Simulation summary

We ran r²SCAN on B bound to the Si vacancy in niobium disilicide (P6₂22, hexagonal) (remark: not checked against measurements) and found that its log10 of the vacancy concentration per host atom required to trap 50% of the B at 100 °C is -24.8, its log10 of the vacancy concentration per host atom required to trap 50% of the B at 400 °C is -14.4 and its log10 of the vacancy concentration per host atom required to trap 50% of the B at 800 °C is -9.6. When B bound to the Si vacancy in vanadium disilicide (P6₂22, hexagonal) is calculated with RPBE on rescaled r2SCAN geometries (remark: not checked against measurements), the log10 of the vacancy concentration per host atom required to trap 50% of the B at 100 °C is -30.3, the log10 of the vacancy concentration per host atom required to trap 50% of the B at 400 °C is -17.4 and the log10 of the vacancy concentration per host atom required to trap 50% of the B at 800 °C is -11.4. When B trapped at a vacancy of Si in ZrSi2 (Cmcm) (the lowest of the inequivalent Si sites) is calculated with r²SCAN (remark: not checked against measurements), the log10 of the vacancy concentration per host atom required to trap 50% of the B at 100 °C is -41.4, the log10 of the vacancy concentration per host atom required to trap 50% of the B at 400 °C is -23.2 and the log10 of the vacancy concentration per host atom required to trap 50% of the B at 800 °C is -14.8. When B bound to the Al vacancy in AlMo₃ (Pm3̄n, cubic) is calculated with RPBE on rescaled r2SCAN geometries (remark: not checked against measurements), the log10 of the vacancy concentration per host atom required to trap 50% of the B at 100 °C is -55.7, the log10 of the vacancy concentration per host atom required to trap 50% of the B at 400 °C is -31.1 and the log10 of the vacancy concentration per host atom required to trap 50% of the B at 800 °C is -19.8.